Calculated properties

1. reaction Ni(dmap)2* → Ni(dmap)* + dmap* on Ni/Si-terminated NiSi(111) precovered with 2.6 H per nm², 1.54 nm² cell, dmap: 1-dimethylamino-2-propoxide: r²SCAN+rVV10//rev-vdW-DF2 (remark: the same calculation in rev-vdW-DF2 missed its lab check on clean surfaces' barriers) barrier height from the adsorbed reactant to the transition state 0.49 eV, apparent activation energy relative to the gas-phase reactant -3.79 eV
2. Ta (P42/mnm), H migration by the interstitial mechanism, no tunneling, in the slowest direction, nearly isotropic: PBEsol + harmonic transition-state theory on rescaled r²SCAN geometries and vibrations (remark: the same calculation in r2SCAN missed its lab check on activation energies) log10 of the diffusion coefficient in m²/s at 100 °C -13.3, log10 of the diffusion coefficient in m²/s at 400 °C -10.0, log10 of the diffusion coefficient in m²/s at 800 °C -8.6, diffusion Ea (local Arrhenius slope, 400 °C) 0.52 eV, log₁₀[D₀/(m² s⁻¹)] at 400 °C -6.1
3. fluorinated ZnO(10-10) (wurtzite) with F at 11.9 per nm², O atom (bonded to H and C; donating an H bond to O) of intact adsorbed acetylacetone (enol), surface coverage 0.75 nm⁻²: HSE06 ΔSCF on r²SCAN+rVV10 geometries (remark: not checked against measurements; the surface is metastable, as it has a lower form; at best metastable, as a reacted form is lower; a bond of the surface opens) O 1s CLS relative to the O bonded to H and C in gas-phase acetylacetone (Hacac) 1.54 eV
4. reaction Ru(C6H6)(tmm)* → Ru(tmm)* + C6H6* on Ru(0001) precovered with 10.1 H per nm², 1.59 nm² cell, tmm: trimethylenemethane: rev-vdW-DF2 (remark: this method missed its lab check on clean surfaces' barriers; the search may have missed a lower arrangement of the layer; the clean surface's value is doubtful; DFT didn't follow the whole path) transition-state destabilisation relative to the clean surface, both energies referenced to the gas (positive = less stable) 0.09 eV
5. a free-standing (-111) film of 6 cation layers cut from monoclinic (P21/c) ZrO2, bare, doped with 2 Y for Zr and 1 O vacancy per 44 Å² cell, dopants in the second cation layer: r²SCAN+rVV10 (remark: not checked against measurements; includes a move of the O vacancy to the surface) shortest Y–V_O distance 4.58 angstrom, avg. bond-vector change (far from dopants) 0.09 angstrom
6. amorphous mixed oxide of indium, gallium and zinc in the atomic proportions 4:2:3, O atom (bonded to 4 In; 3.40 Å from the defect) at an O vacancy holding one H (charge -1; as H on metal; the missing O was bonded to 3 In and 1 Zn; nearest metals In at 2.0 Å, In at 2.0 Å, Zn at 2.3 Å, In at 2.7 Å and Zn at 3.2 Å): LAK on r²SCAN geometries (remark: such values missed their lab check; a learned potential made the glass; it may ionize in a larger cell; metals trap two of the electrons, and in HSE06 such forms are almost never as stable as charge +1) C_Q (e²qQ/h) of ¹⁷O 2.45 MHz
7. AlN:Ge (P63mc, [Ge] = 1.3×10²¹ cm⁻³, 2.78% of Al sites), periodically doped with neutral impurities, r2SCAN cell parameters from before doping, excluding SOC: TASK on r²SCAN geometries (remark: not checked against measurements; one dopant per cell can't show mixed charge states) no. of free carriers per dopant (host conduction or valence band) 0.00
8. ordered Ga0.25Al0.75P (P-43m), substitutional Pt impurity at the Ga site, alloy with an ordered atomic arrangement: r²SCAN with HSE06 band edges ZPL (h⁺ capture at q = -1) 1.38 eV, reorganisation energy λ for hole capture by a centre of charge -1 0.21 eV, mean energy of the phonons coupled to hole capture by a centre of charge -1 35 meV, lower bound to the Huang-Rhys S factor for hole capture at a centre in charge state -1 6.0, classical barrier height Eb for nonradiative h⁺ capture at q = -1 1.61 eV, full width at half maximum of the emission band at room temperature for hole capture at charge -1 0.26 eV
9. CH3I adsorbed on Al-terminated NiAl(100): r²SCAN+rVV10//rev-vdW-DF2 (remark: the same calculation in rev-vdW-DF2 missed its lab check) adsorption energy E_ads (negative = bound) -0.75 eV, formation energy E_f with respect to gaseous CH4, HI and H2 -0.02 eV
10. amorphous In-Ga oxide (In:Ga = 1:2), Ga atom (bonded to 5 O; 2.54 Å from the defect) at an O vacancy (charge +2; the missing O was bonded to 2 In and 1 Ga; nearest metals Ga at 2.2 Å, In at 2.5 Å, Ga at 2.5 Å, In at 2.9 Å and In at 3.5 Å): LAK on r²SCAN geometries (remark: such values missed their lab check; a learned potential made the glass) ⁷¹Ga NMR quadrupolar coupling parameter C_Q -21.0 MHz
11. SiC (F-43m), N_Si at the Si core of the 90° Shockley partial dislocation, Burgers vector 1/6⟨112⟩, line along ⟨110⟩, glide plane (111), core structure: glide set, with the double-period reconstruction, one defect per 12.3 Å of line: HSE06 on r²SCAN geometries (remark: the same calculation in r2SCAN missed its lab check in Si; the core shifts or is rebuilt, so it depends on the defects' spacing) binding energy to the dislocation in charge state +1 (positive = attractive) 2.77 eV, binding energy to the dislocation in charge state 0 (positive = attractive) 3.42 eV
12. hydroxylated α-cristobalite SiO2(101) (single silanols, 4.9 OH/nm²), gain peak (mostly the scissor of CH2 bonded to C and O) in the infrared difference spectrum (after less before, reacting groups only, field normal to the surface, 20 cm-1 line width) of the step O-H* + Hf(OEt)4 → O-Hf(OEt)3* + EtOH, lateral cell size 1.6 nm²: r²SCAN+rVV10 (remark: such values missed their lab check in r2SCAN+rVV10; the product may have lower forms) harmonic vibrational wavenumber ν̃ 1503 cm-1